| formula | space group | case | theory | remark | result |
|---|---|---|---|---|---|
| IrSi | #62 | isolated [010] nanowire with a diameter of 0.74 nm, made, 10 atoms per unit cell, composition Ir$_{5}$Si$_{5}$, T = 300 K, transport along the wire axis | r²SCAN | not checked against measurements; magnetic here, unlike the bulk, perhaps spuriously; functionals differ widely on its moments; its moments gain little, and may vanish with more k-points | ballistic conductance 2.97 G₀; ballistic conductance per cross-sectional area 0.528 ×10¹⁵ S/m²; ratio to the bulk's ballistic conductance per area 0.775; ratio to the bulk's conductivity (at the same constant relaxation time) 0.462; share of the ballistic conductance in the majority spin channel 59 % |
| Mo | #229 | isolated [110] nanowire with a diameter of 1.71 nm, made, longitudinal transport at 300 K, 65 atoms per period | RPBE on rescaled r2SCAN geometries | not checked against measurements; the k-mesh may miscount a channel | ballistic conductance (Fermi level shifted by -0.2 eV) 12.0 G₀; ballistic conductance (Fermi level shifted by -0.1 eV) 15.7 G₀; ballistic conductance (Fermi level shifted by +0.1 eV) 15.2 G₀; ballistic conductance (Fermi level shifted by +0.2 eV) 15.3 G₀ |
| AlPt | #198 | isolated [111] nanowire with a diameter of 1.09 nm, made, 54 atoms per unit cell, composition Al$_{27}$Pt$_{27}$, T = 300 K, transport along the wire axis | PBEsol + non-self-consistent spin-orbit coupling on rescaled r2SCAN geometries | not checked against measurements; partly reconstructed from the ideal cut; the k-mesh may miscount a channel | ballistic conductance (Fermi level shifted by -0.2 eV) 2.32 G₀; ballistic conductance (Fermi level shifted by -0.1 eV) 2.46 G₀; ballistic conductance (Fermi level shifted by +0.1 eV) 2.25 G₀; ballistic conductance (Fermi level shifted by +0.2 eV) 2.64 G₀ |
| RuAl | Pm-3m | free-standing 0.57 nm diameter [111] nanowire, 10 atoms per repeat, as Al5Ru5, 300 K, current along the wire | r²SCAN | not checked against measurements; magnetic here, unlike the bulk, perhaps spuriously; a lower magnetic state may have been missed | ballistic conductance 1.47 G₀; ballistic conductance per cross-sectional area 0.443 ×10¹⁵ S/m²; ratio to the bulk's ballistic conductance per area 0.319; ratio to the bulk's conductivity (at the same constant relaxation time) 0.179; share of the ballistic conductance in the majority spin channel 43 % |
| TaN | #187 | isolated [0001] nanowire with a diameter of 1.07 nm, made, 24 atoms per unit cell, composition Ta$_{12}$N$_{12}$, T = 300 K, transport along the wire axis | PBEsol on rescaled r2SCAN geometries | not checked against measurements; functionals differ widely on its moments | ballistic conductance 8.24 G₀; ballistic conductance per cross-sectional area 0.719 ×10¹⁵ S/m²; ratio to the bulk's ballistic conductance per area 22.5; ratio to the bulk's conductivity (at the same constant relaxation time) 26.3 |
| PtSi | #62 | isolated [010] nanowire with a diameter of 0.86 nm, made, 14 atoms per unit cell, composition Pt$_{7}$Si$_{7}$, T = 300 K, transport along the wire axis | r²SCAN | not checked against measurements; partly reconstructed from the ideal cut | ballistic conductance 3.14 G₀; ballistic conductance per cross-sectional area 0.415 ×10¹⁵ S/m²; ratio to the bulk's ballistic conductance per area 0.967; ratio to the bulk's conductivity (at the same constant relaxation time) 0.546 |
| MoP | P-6m2 | free-standing 0.48 nm diameter [2-1-10] nanowire, 4 atoms per repeat, as Mo2P2, 300 K, current along the wire | RPBE on rescaled r2SCAN geometries | not checked against measurements | ballistic conductance 2.08 G₀; ballistic conductance per cross-sectional area 0.894 ×10¹⁵ S/m²; ratio to the bulk's ballistic conductance per area 1.48; ratio to the bulk's conductivity (at the same constant relaxation time) 0.650 |
| CoSi$_{2}$ | #225 | isolated [100] nanowire with a diameter of 1.04 nm, made, 36 atoms per unit cell, composition Co$_{12}$Si$_{24}$, T = 300 K, transport along the wire axis | r²SCAN | not checked against measurements; magnetic here, unlike the bulk, perhaps spuriously | ballistic conductance 3.32 G₀; ballistic conductance per cross-sectional area 0.304 ×10¹⁵ S/m²; ratio to the bulk's ballistic conductance per area 0.383; ratio to the bulk's conductivity (at the same constant relaxation time) 0.217; share of the ballistic conductance in the majority spin channel 49 % |
| Os | #194 | isolated [2-1-10] nanowire with a diameter of 0.81 nm, made, longitudinal transport at 300 K, 10 atoms per period | r²SCAN | not checked against measurements; magnetic here, unlike the bulk, perhaps spuriously; functionals differ widely on its moments; its moments gain little, and may vanish with more k-points | ballistic conductance (Fermi level shifted by -0.2 eV) 8.82 G₀; ballistic conductance (Fermi level shifted by -0.1 eV) 9.17 G₀; ballistic conductance (Fermi level shifted by +0.1 eV) 11.0 G₀; ballistic conductance (Fermi level shifted by +0.2 eV) 10.1 G₀ |
| ZrN | #225 | isolated [100] nanowire with a diameter of 0.78 nm, made, 18 atoms per unit cell, composition Zr$_{9}$N$_{9}$, T = 300 K, transport along the wire axis | PBEsol + non-self-consistent spin-orbit coupling on rescaled r2SCAN geometries | not checked against measurements | ballistic conductance 6.35 G₀; ballistic conductance per cross-sectional area 1.06 ×10¹⁵ S/m²; ratio to the bulk's ballistic conductance per area 1.00; ratio to the bulk's conductivity (at the same constant relaxation time) 0.812 |
| Au | Fm-3m | free-standing 1.52 nm diameter [110] nanowire, 30 atoms per repeat, 300 K, current along the wire | r²SCAN | not checked against measurements | ballistic conductance 21.1 G₀; ballistic conductance per cross-sectional area 0.907 ×10¹⁵ S/m²; ratio to the bulk's ballistic conductance per area 1.00; ratio to the bulk's conductivity (at the same constant relaxation time) 0.896 |
| WC | #187 | isolated [10-10] nanowire with a diameter of 0.65 nm, made, 16 atoms per unit cell, composition W$_{8}$C$_{8}$, T = 300 K, transport along the wire axis | PBEsol on rescaled r2SCAN geometries | not checked against measurements; functionals differ widely on its moments; gapped, so only thermal carriers conduct and the value is very unsure | ballistic conductance 0.0242 G₀; ballistic conductance per cross-sectional area 0.0057 ×10¹⁵ S/m²; ratio to the bulk's ballistic conductance per area 0.0189; ratio to the bulk's conductivity (at the same constant relaxation time) 0.0056 |
| RhSi | #62 | isolated [001] nanowire with a diameter of 0.62 nm, made, 14 atoms per unit cell, composition Rh$_{7}$Si$_{7}$, T = 300 K, transport along the wire axis | r²SCAN | not checked against measurements | ballistic conductance 1.03 G₀; ballistic conductance per cross-sectional area 0.265 ×10¹⁵ S/m²; ratio to the bulk's ballistic conductance per area 1.11; ratio to the bulk's conductivity (at the same constant relaxation time) 1.67 |
| NiAl | Pm-3m | free-standing 1.29 nm diameter [100] nanowire, 32 atoms per repeat, as Al16Ni16, 300 K, current along the wire | r²SCAN | not checked against measurements | ballistic conductance 15.1 G₀; ballistic conductance per cross-sectional area 0.895 ×10¹⁵ S/m²; ratio to the bulk's ballistic conductance per area 0.906; ratio to the bulk's conductivity (at the same constant relaxation time) 0.585 |
| AlRh | #221 | isolated [100] nanowire with a diameter of 0.82 nm, made, 12 atoms per unit cell, composition Al$_{6}$Rh$_{6}$, T = 300 K, transport along the wire axis | r²SCAN | not checked against measurements | ballistic conductance 6.23 G₀; ballistic conductance per cross-sectional area 0.908 ×10¹⁵ S/m²; ratio to the bulk's ballistic conductance per area 1.94; ratio to the bulk's conductivity (at the same constant relaxation time) 1.54 |
| Cu | #225 | isolated [100] nanowire with a diameter of 1.68 nm, made, longitudinal transport at 300 K, 69 atoms per period | RPBE on rescaled r2SCAN geometries | not checked against measurements; the k-mesh may miscount a channel | ballistic conductance 25.9 G₀; ballistic conductance per cross-sectional area 0.864 ×10¹⁵ S/m²; ratio to the bulk's ballistic conductance per area 0.822; ratio to the bulk's conductivity (at the same constant relaxation time) 0.646 |
| TaP | #109 | isolated [100] nanowire with a diameter of 0.78 nm, made, 10 atoms per unit cell, composition Ta$_{5}$P$_{5}$, T = 300 K, transport along the wire axis | PBEsol on rescaled r2SCAN geometries | not checked against measurements; very sensitive to the Fermi level | ballistic conductance 2.43 G₀; ballistic conductance per cross-sectional area 0.403 ×10¹⁵ S/m²; ratio to the bulk's ballistic conductance per area 7.90; ratio to the bulk's conductivity (at the same constant relaxation time) 7.34 |
| Al | #225 | isolated [111] nanowire with a diameter of 0.95 nm, made, longitudinal transport at 300 K, 31 atoms per period | PBEsol on rescaled r2SCAN geometries | not checked against measurements | ballistic conductance 8.52 G₀; ballistic conductance per cross-sectional area 0.914 ×10¹⁵ S/m²; ratio to the bulk's ballistic conductance per area 0.619; ratio to the bulk's conductivity (at the same constant relaxation time) 0.379 |
| W | #229 | isolated [111] nanowire with a diameter of 0.61 nm, made, longitudinal transport at 300 K, 5 atoms per period | r²SCAN | not checked against measurements; another spin state competes | ballistic conductance (Fermi level shifted by -0.2 eV) 6.17 G₀; ballistic conductance (Fermi level shifted by -0.1 eV) 6.91 G₀; ballistic conductance (Fermi level shifted by +0.1 eV) 6.01 G₀; ballistic conductance (Fermi level shifted by +0.2 eV) 5.95 G₀ |
| AlIr | #221 | isolated [100] nanowire with a diameter of 0.59 nm, made, 6 atoms per unit cell, composition Al$_{3}$Ir$_{3}$, T = 300 K, transport along the wire axis | r²SCAN | not checked against measurements; magnetic here, unlike the bulk, perhaps spuriously; functionals differ widely on its moments; its moments gain little, and may vanish with more k-points; a lower magnetic state may have been missed | ballistic conductance (Fermi level shifted by -0.2 eV) 4.56 G₀; ballistic conductance (Fermi level shifted by -0.1 eV) 4.09 G₀; ballistic conductance (Fermi level shifted by +0.1 eV) 3.93 G₀; ballistic conductance (Fermi level shifted by +0.2 eV) 3.38 G₀ |
| ScAl$_{3}$ | #221 | isolated [110] nanowire with a diameter of 1.55 nm, made, 64 atoms per unit cell, composition Al$_{48}$Sc$_{16}$, T = 300 K, transport along the wire axis | PBEsol on rescaled r2SCAN geometries | not checked against measurements | ballistic conductance (Fermi level shifted by -0.2 eV) 9.79 G₀; ballistic conductance (Fermi level shifted by -0.1 eV) 6.90 G₀; ballistic conductance (Fermi level shifted by +0.1 eV) 8.18 G₀; ballistic conductance (Fermi level shifted by +0.2 eV) 6.99 G₀ |
| Ag | #225 | isolated [100] nanowire with a diameter of 1.31 nm, made, longitudinal transport at 300 K, 32 atoms per period | PBEsol on rescaled r2SCAN geometries | not checked against measurements | ballistic conductance (Fermi level shifted by -0.2 eV) 10.7 G₀; ballistic conductance (Fermi level shifted by -0.1 eV) 11.1 G₀; ballistic conductance (Fermi level shifted by +0.1 eV) 14.0 G₀; ballistic conductance (Fermi level shifted by +0.2 eV) 13.0 G₀ |
| Ta | #229 | isolated [111] nanowire with a diameter of 0.98 nm, made, longitudinal transport at 300 K, 12 atoms per period | RPBE on rescaled r2SCAN geometries | not checked against measurements; functionals differ widely on its moments | ballistic conductance 10.2 G₀; ballistic conductance per cross-sectional area 1.03 ×10¹⁵ S/m²; ratio to the bulk's ballistic conductance per area 0.608; ratio to the bulk's conductivity (at the same constant relaxation time) 0.424; share of the ballistic conductance in the majority spin channel 48 % |
| Ir | #225 | isolated [110] nanowire with a diameter of 1.69 nm, made, longitudinal transport at 300 K, 43 atoms per period | RPBE on rescaled r2SCAN geometries | not checked against measurements; the k-mesh may miscount a channel | ballistic conductance 45.7 G₀; ballistic conductance per cross-sectional area 1.54 ×10¹⁵ S/m²; ratio to the bulk's ballistic conductance per area 0.773; ratio to the bulk's conductivity (at the same constant relaxation time) 0.448 |
| TiSi$_{2}$ | #70 | isolated [010] nanowire with a diameter of 0.57 nm, made, bulk lattice parameters ordered a < b < c, periodic unit Ti$_{5}$Si$_{10}$ with 15 atoms, at 300 K, I ∥ wire axis | RPBE on rescaled r2SCAN geometries | not checked against measurements; partly reconstructed from the ideal cut | ballistic conductance (Fermi level shifted by -0.2 eV) 0.962 G₀; ballistic conductance (Fermi level shifted by -0.1 eV) 0.403 G₀; ballistic conductance (Fermi level shifted by +0.1 eV) 0.312 G₀; ballistic conductance (Fermi level shifted by +0.2 eV) 1.24 G₀ |
| Ru$_{2}$Si | #62 | isolated [001] nanowire with a diameter of 0.45 nm, made, 9 atoms per unit cell, composition Ru$_{6}$Si$_{3}$, T = 300 K, transport along the wire axis | r²SCAN | not checked against measurements; partly reconstructed from the ideal cut; magnetic here, unlike the bulk, perhaps spuriously; gapped, so only thermal carriers conduct and the value is very unsure; a lower magnetic state may have been missed | ballistic conductance 0.0827 G₀; ballistic conductance per cross-sectional area 0.0405 ×10¹⁵ S/m²; ratio to the bulk's ballistic conductance per area 0.0747; ratio to the bulk's conductivity (at the same constant relaxation time) 0.0407 |
| Al$_{2}$Cu | #140 | isolated [001] nanowire with a diameter of 0.48 nm, made, 6 atoms per unit cell, composition Al$_{4}$Cu$_{2}$, T = 300 K, transport along the wire axis | PBEsol on rescaled r2SCAN geometries | not checked against measurements | ballistic conductance (Fermi level shifted by -0.2 eV) 3.01 G₀; ballistic conductance (Fermi level shifted by -0.1 eV) 2.27 G₀; ballistic conductance (Fermi level shifted by +0.1 eV) 2.70 G₀; ballistic conductance (Fermi level shifted by +0.2 eV) 4.47 G₀ |
| Pt | #225 | isolated [111] nanowire with a diameter of 1.25 nm, made, longitudinal transport at 300 K, 55 atoms per period | RPBE on rescaled PBEsol geometries | not checked against measurements | ballistic conductance (Fermi level shifted by -0.2 eV) 10.7 G₀; ballistic conductance (Fermi level shifted by -0.1 eV) 9.02 G₀; ballistic conductance (Fermi level shifted by +0.1 eV) 7.98 G₀; ballistic conductance (Fermi level shifted by +0.2 eV) 6.95 G₀ |
| CoSi | #198 | isolated [110] nanowire with a diameter of 0.55 nm, made, 14 atoms per unit cell, composition Co$_{7}$Si$_{7}$, T = 300 K, transport along the wire axis | r²SCAN | not checked against measurements; partly reconstructed from the ideal cut; magnetic here, unlike the bulk, perhaps spuriously; gapped, so only thermal carriers conduct and the value is very unsure | ballistic conductance 0.0776 G₀; ballistic conductance per cross-sectional area 0.0253 ×10¹⁵ S/m²; ratio to the bulk's ballistic conductance per area 0.384; ratio to the bulk's conductivity (at the same constant relaxation time) 0.416 |
| Ru | #194 | isolated [2-1-10] nanowire with a diameter of 0.44 nm, made, longitudinal transport at 300 K, 3 atoms per period | r²SCAN | not checked against measurements; magnetic here, unlike the bulk, perhaps spuriously | ballistic conductance (Fermi level shifted by -0.2 eV) 3.36 G₀; ballistic conductance (Fermi level shifted by -0.1 eV) 3.42 G₀; ballistic conductance (Fermi level shifted by +0.1 eV) 4.23 G₀; ballistic conductance (Fermi level shifted by +0.2 eV) 4.51 G₀ |
| MoSi$_{2}$ | #139 | isolated [100] nanowire with a diameter of 1.26 nm, made, 30 atoms per unit cell, composition Mo$_{10}$Si$_{20}$, T = 300 K, transport along the wire axis | r²SCAN | not checked against measurements | ballistic conductance (Fermi level shifted by -0.2 eV) 8.21 G₀; ballistic conductance (Fermi level shifted by -0.1 eV) 7.08 G₀; ballistic conductance (Fermi level shifted by +0.1 eV) 6.78 G₀; ballistic conductance (Fermi level shifted by +0.2 eV) 7.42 G₀ |
| NiSi | #62 | isolated [010] nanowire with a diameter of 0.8 nm, made, 14 atoms per unit cell, composition Ni$_{7}$Si$_{7}$, T = 300 K, transport along the wire axis | RPBE on rescaled r2SCAN geometries | not checked against measurements; partly reconstructed from the ideal cut; functionals differ widely on its moments; its moments gain little, and may vanish with more k-points | ballistic conductance (Fermi level shifted by -0.2 eV) 3.02 G₀; ballistic conductance (Fermi level shifted by -0.1 eV) 3.18 G₀; ballistic conductance (Fermi level shifted by +0.1 eV) 4.63 G₀; ballistic conductance (Fermi level shifted by +0.2 eV) 3.96 G₀ |